DFT results

r²SCAN ΔSCF on r²SCAN+rVV10 geometries predicts that a W atom (in Cl4W; bonded to 4 Cl, and to 4 Al of the surface) of the adsorbed product of the step WCl5 → WCl4* + Cl* on adsorbate-free Al(111) (coverage 0.91 per nm²) (remark: not checked against measurements; the product may have lower forms; about the mean of a spin-split line; less sure for a transition metal in a compound) has a shift in W 4f7/2 core ionisation energy (binding energy plus adsorbate-free surface work function) relative to tungsten attached to 6 F in WF6 gas of -10.23 eV, a W 4f7/2 binding-energy shift excluding final-state relaxation, with the pre-adsorption surface work function added (reference: W bonded to 6 F in gas-phase WF6) of -5.88 eV and a final-state (FS) term of the W 4f7/2 CLS (ref. W bound to 6 F in WF6 gas, adsorbate-free surface WF added) of -4.35 eV.

PBEsol on r²SCAN+rVV10 geometries predicts that a Pca2_1 HfO2 (101) slab in vacuum (12 cation layers) (polar axis c, with 3 H2O taken up on each face and 1 × (H⁺ taken off on the positive face and H⁺ added on the negative face) per 36 Å² cell) (remark: not checked against measurements; the bare film is only metastable) has a total adsorption energy E_ads of H2O per cell, referenced to the clean film (negative = exothermic) of -10.456 eV.

r2SCAN meta-GGA predicts that amorphous GeSe with one added Ru atom (charge -1, mean over cells' lowest sites) (remark: this method missed its lab check; a learned potential made the glass; charge or spin leaves the guest in some cells; an electronic state is unsure) has a shortest interatomic distance from Ru of 2.38 Å.

ωB97M-V/SMD//B3LYP-D4 predicts that oxidation of the Si-C bond of Si(OH)F2-CH3 (model cluster, low-k organosilicate) by aqueous PAA (3 further explicit waters, etchant at 1 mol/L, multistep oxidation) (remark: this method missed its lab check) has a G(reactant complex) − G(separated reactants) at 25 °C of 22.0 kJ mol⁻¹, a Gibbs energy of the first transition state relative to the separated reactants (2 Si-O bonds form and 3 H transfers, 25 °C) of 94.8 kJ/mol, a G(adduct intermediate) − G(separated reactants) at 25 °C of 50.7 kJ mol⁻¹ and a Gibbs free energy change from the separated reactants to the product complex at 25 °C of -314.3 kJ mol⁻¹.

rev-vdW-DF2 predicts that the reaction AlH(Me-amd)* → Al(Me-amd)* + H* on Al/Cu-terminated η2-CuAl(001) (axes b < c < a) (Me-amd: N,N'-dimethylacetamidinate) (remark: this method puts whole depositions too far uphill) has an energy change of the surface reaction, each species adsorbed on its own of 0.70 eV.

PBEsol on HSE06 geometries predicts that the Be_{Ga}–Be_{Ga} pair in wurtzite GaN (charge -1, spin 1/2, about Cs symmetry, nucleus: N with 4 Ga at 1.94 to 1.96 Å, 3.0 Å from the atom with the most spin, mean of 2 alike) has an a_iso(¹⁴N) of 3.00 MHz, a dipolar hyperfine coupling T of ¹⁴N (A∥ = A_iso + 2T) of 2.20 MHz, a C_Q(¹⁴N) of -0.14 MHz and a spin-up minus spin-down electron count in the atom's Voronoi cell of 0.040 electrons.

r2SCAN meta-GGA gives an O atom (bonded to 4 Zn; 3.83 Å from the defect) at interstitial H (charge +1; as a hydroxyl; nearest metals Ga at 2.4 Å, Zn at 2.4 Å, Zn at 2.5 Å, Zn at 2.9 Å and Zn at 3.0 Å) in a-GaZnO (Ga:Zn = 1:2) (remark: not checked against measurements; a learned potential made the glass; includes a lasting rearrangement of the glass; without the cell's charged background, about 0.2 eV higher per unit of positive charge; with the core hole its sign may differ) an O 1s XPS binding energy shift (initial-state approximation) referenced to the mean of all O sites in the defect-free film of -0.48 eV and an initial-state O 1s core-level shift (CLS) from the same atom's binding energy in the pristine structure of 0.22 eV.

ωB97X-D3(BJ) gives gaseous ScH(OiPr)2⁺ (doublet, rearranged, cation of: hydridodiisopropoxoscandium) a distance between the closest pair of scandium and hydrogen atoms of 2.859 Å and a distance between the closest pair of scandium and oxygen atoms of 1.801 Å.

rev-vdW-DF2 predicts that the reaction Si2H6* → 2 SiH3* on Si-terminated PtSi(011) (axes b < a < c) precovered with 3.8 CH3 per nm² (1.58 nm² cell) (remark: this method missed its lab check on clean surfaces' barriers) has an activation barrier relative to the adsorbed reactant of 0.66 eV, an activation barrier for the back reaction starting from separately adsorbed products of 2.07 eV, an apparent activation barrier, referenced to the gas-phase reactant of 0.23 eV and a ΔE_a,app (covered − clean), with gas-phase reference states of 0.03 eV.

RPBE gives an ordered substitutional alloy with Bi occupying 1/16 of the Cu sites in Cu (space group Fm-3m, cubic) (neutral Cu15Bi cell of symmetry Im-3m, in tension along [110], other stresses relaxed) (remark: not checked against measurements; earlier instabilities weren't tested) an ideal strength in tension (first peak of the true stress vs. strain curve) of 2.93 GPa, an engineering strain at the peak of the tensile stress–strain curve of 7.5 % and a relative change in theoretical tensile strength σ_th vs. the pure host of -33.9 %.

LAK on r²SCAN geometries gives a Ga atom (bonded to 4 O; to 5 O without the defect; 2.41 Å from the defect) at interstitial H (charge +1; as a hydroxyl; nearest metals Ga at 2.4 Å, Zn at 2.5 Å, In at 2.6 Å, In at 3.1 Å and Zn at 3.1 Å) in amorphous InGaZnO4 (cooled at 3 K/ps) (remark: such values missed their lab check; a learned potential made the glass) a NQCC C_Q for Ga-71 of 25.6 MHz.

PBE0-D3(BJ) on r²SCAN+rVV10 geometries predicts that the reaction Si-O + H2S → Si-SH + H-O of one molecule with one Si-O bond in amorphous Si2N2O (at the bond with the lowest transition state found) (remark: barely checked against measurements; a learned potential made the glass; probably about 0.2 eV too low, to judge by coupled cluster on molecules; the attacked bond doesn't fully break) has an E_a (from the molecule's lowest state next to the bond) of 0.60 eV.

r2SCAN meta-GGA gives tetragonal (P42/nmc) ZrO2 with Ho on 18.8% of the cation sites and compensating vacancies on 4.69% of the O sites (stress-free, one quasi-random Zr26Ho6O61 cell) (remark: not checked against measurements; the tetragonal cell is distorted, and is tetragonal only on average; nearer to cubic than to tetragonal) an average high-frequency dielectric constant ε_∞ of 4.86.

r2SCAN meta-GGA predicts that an interstitial O defect in the near-interface region of an Al2O3/4H-SiC(0001) stack (5.0 Å into the 4H-SiC from interface 2, the C face, (000-1), of 4H-SiC against Al2O3, bonded to 1 C + 2 Si at charge +2, bonded to 3 Si at charge -2, Fermi level at the VBM of 4H-SiC, against O2 molecules) (remark: one site in one model; involves a charge that breaks a bond of the interface's own; not checked against measurements) has an E_f (q = -1) of 2.57 eV.

LAK on r²SCAN geometries gives an In atom (bonded to 6 O; 3.17 Å from the defect) at an O vacancy (charge +2; the missing O was bonded to 3 In and 1 Ga; nearest metals In at 2.3 Å, Ga at 2.4 Å, In at 2.5 Å, In at 3.2 Å and Ga at 3.5 Å) in a-InGaO (In:Ga = 2:1) (remark: such values missed their lab check, which had only other elements; a learned potential made the glass) a QCC C_Q for In-115 of 318 MHz.

r²SCAN+rVV10 predicts that the etch step (*Si)2(*SiH)Si• + CH3F(g) → (*Si)2(*SiH)SiF + CH3(g) (the dangling bond taking F from CH3F) on Si(100)(2×1) with two H atoms per dimer (one on each Si) (1.18 nm² cell) has a r(Si–F) (newly formed bond, product) of 1.62 Å.

TASK gives N vacancy close to the GaN(1-100)/SiO2 interface (3.3 Å into the GaN from interface 1, at a site bonded to 4 Ga) (remark: one site in one model; shallow levels aren't counted) a stable charge state at the VBM of GaN of 3 e and a q(E_F = E_CBM), GaN of -1 e.

HSE06-D3(BJ)//r²SCAN+rVV10 with a ωB97M-V cluster correction predicts that the etch step (*O)SiF3 + CH3F(g) → *OCH3 + SiF4(g) (CH3F breaking the last Si-O back bond; once the site has reacted with 1 HF) on hydroxylated α-quartz SiO2(0001) (9.7 geminal silanols/nm²) (1.44 nm² cell) (remark: not checked against measurements; other bonds change too) has an energy of the separated products relative to the separated reactants of 0.39 eV and an energy of the adsorbed products relative to the separated reactants of 0.14 eV.

r2SCAN meta-GGA gives the F_{i}–C_{i} pair in 4H-SiC (4H polytype, charge -3) (remark: such values missed their lab check; the frozen core may make Si's shifts 10 to 20% too large) an initial-state shift in Si 2p core-electron binding energy (ΔCEBE) from its perfect-crystal value, for a single atom 3.0 Å from the defect center of -1.41 eV.

RPBE ΔSCF on r²SCAN+rVV10 geometries predicts that a surface Co atom (bonded to 9 Co, and to I of the adsorbate; level with the adsorbate-free surface's top heavy atom; one of 7 alike) beside intact adsorbed HfI4 on adsorbate-free Co(0001) (coverage 1.19 per nm²) (remark: its lab check passed, but had no case like this; its calibration, in a metal, may not carry over; about the mean of a spin-split line) has a Co 2p3/2 binding energy (referenced to the Fermi level, calibrated to one measured line) of 778.07 eV.

HSE06-D3(BJ)//r²SCAN+rVV10 gives the reaction Mn* + SMe2(g) → Mn(SMe2)* at a top Mn atom (originally bonded to 5 Cl) on MnCl2(10-14) (1.58 nm² cell) (remark: not checked against measurements) a reaction energy ΔE for taking up the ligand of -1.00 eV.

r²SCAN + Landauer transport gives Ni at the Σ9 symmetric tilt GB in fcc Rh with boundary plane (221) and tilt axis [1-10] (substituting for Rh, 1.15 solute atoms per nm²) (remark: this method missed its lab check on pure metals' clean boundaries; what a magnetic solute adds depends strongly on the functional; the functionals differ on the solute's moment; may not be converged) a Δγ_GB (specific resistance change from the clean GB) of 0.028 fΩ m², a RA product of 0.432 fΩ m², a mean electron reflection probability of 49.4 % and a conductance per area from the Landauer formula of 1.142 ×10¹⁵ S/m².

transition-state theory on r²SCAN+rVV10 gives the reaction Si-O + H2 → Si-H + H-O of one molecule with one Si-O bond in Hf2Si2O5N2 glass (at one 1.61 Å bond picked for a low transition state, with the attacked Si bonded to 3 O and 1 N, and the leaving O to 1 Si and 1 Hf at an angle of 97° to the bond) (remark: not checked against measurements; a learned potential made the glass; other bonds change too; includes the molecule's move from another atom, where it may react more easily; the attacked bond doesn't fully break; a higher saddle may lie on the way; no tunnelling or back reaction) a log10 prefactor (s⁻¹, incl. ZPE term, 25 °C) of 14.2, a log10 prefactor (s⁻¹, incl. ZPE term, 400 °C) of 13.7 and a log10 prefactor (s⁻¹, incl. ZPE term, 900 °C) of 13.5.

r2SCAN meta-GGA gives bulk InSb (F-43m) in which 6.25% of the antimony sites are occupied by selenium (impurity density 9.0×10²⁰ cm⁻³) (periodic array of neutral dopants, at the undoped r2SCAN+rVV10 lattice, no spin-orbit coupling) (remark: the same calculation in HSE06 missed its lab check; the Fermi level is uncertain; the doped cell's gap is inverted; the sampled k-points may miss some valleys) a Fermi level position above the VBM of 1.092 eV and an increase in the optical gap ΔE_g,opt of 1.061 eV.

r2SCAN meta-GGA gives zb-GaN:Sr,Si with Sr on 4.17% and Si on 4.17% of cation sites (stress-free, one quasi-random Ga44Sr2Si2N48 cell) (remark: not checked against measurements) an energy relative to the wurtzite phase of 33.2 meV per formula unit.

r²SCAN+rVV10 gives a Ni adatom on Pt(111) an adatom–Pt bond length (shortest) at the most stable site of 2.43 Å, a z_ad − z_top(clean) at the lowest-energy site of 1.82 Å, a net atomic charge from Bader analysis at the most stable site of 0.52 e, an abs(m_s) of the adatom from Hirshfeld partitioning, lowest-energy adsorption site of 1.28 Bohr magnetons and an energy of the hcp hollow relative to the fcc hollow of 0.026 eV.

r²SCAN-D4/SMD//B3LYP-D4 with no outer waters predicts that the aqueous conversion of [Ce(C6H4O2)2(C6H5O2)(OH)]³⁻ (roughly octahedral, doublet, ligand bound by 5 phenolic O, protonated at phenolic O) to [Ce(C6H4O2)3]³⁻ (octahedral, doublet, ligand bound by 6 phenolic O) (balanced by liquid water; ligand, in any protonation state: catecholate) (remark: not checked against measurements; Ce's f orbital was held fixed, which can move it by several kJ/mol) has a standard free energy change ΔG° at 25 °C of -5.5 kJ mol⁻¹.

DD-PBE0 on HSE06 geometries predicts that the Zn_{Al}–Hf_{Al} pair in alpha-Al2O3 (space group R-3c, rhombohedral) (charge +1, spin 1/2, about C1 symmetry, nucleus: Al with 6 O at 1.83 to 1.99 Å, 1.95 Å from the atom with the most spin) (remark: HSE06, which gave the structure, may spread the hole too far; the isotropic part lacks core polarization) has a ²⁷Al isotropic hyperfine coupling constant of -15.4 MHz and a b(²⁷Al) = (A_∥ − A_iso)/2 of 0.80 MHz.

r²SCAN with semicore states gives a Zn atom (bonded to 4 O at 1.94 to 2.05 Å) (the higher in coupling of 2 such) in a-InZnO (In:Zn = 1:2) (defect-free, quenched sample 5) (remark: such values missed their lab check; a learned potential made the glass) a QCC C_Q for Zn-67 of -12.5 MHz.

harmonic transition-state theory on rev-vdW-DF2 predicts that CH3CCH* dissociation to CH3CC* and H* on the Al/Ni-terminated NiAl(110) surface at a preadsorbed Al(CH3) coverage of 5.3 nm⁻² (0.94 nm² cell) (remark: this method missed its lab check on clean surfaces' barriers; the layer rearranges into a higher form than its reference, and a lower one may exist) has a log10 k_f(200 °C) in s⁻¹ of -2.4, a log10 k_f(300 °C) in s⁻¹ of 0.6, a log10 k_f(400 °C) in s⁻¹ of 2.7 and a log10 of the reverse rate coefficient in s⁻¹ per surface site at 300 °C, for unit coverages of the reacting species of 2.3.

PBEsol ΔSCF on r²SCAN geometries gives a Si atom (bonded to 1 H at 1.50 Å and 3 O at 1.60 to 1.71 Å; bonded to the added H; 2.6 Å into the amorphous SiO2 from the electrode's outer plane) at H on O's site (2.0 Å into the amorphous SiO2 from the electrode's outer plane) in a stack of amorphous SiO2 between TiN(001) electrodes with 1.7 more O per nm² (remark: atoms' shifts narrowly missed their lab check; one small model of the interface; the frozen core made Si's shifts 12% too large in test molecules) a ΔBE (Si 2p, same atom, with defect minus without) of -0.56 eV, an initial-state Si 2p binding energy shift relative to the same atom in the defect-free structure of -0.30 eV and a Si 2p ΔBE, final-state part (with defect minus without, same atom) of -0.26 eV.

rev-vdW-DF2//r²SCAN+rVV10 predicts that the reaction MoO2Cl2 → MoO2Cl* + Cl* (dissociative adsorption) on adsorbate-free Au(111) (1.16 nm² cell) (remark: r2SCAN+rVV10 missed its lab check on barriers; a higher saddle may lie on the way; the saddle covers only a later part of the step; the saddle covers only part of the step) has a backward reaction barrier of 0.06 eV.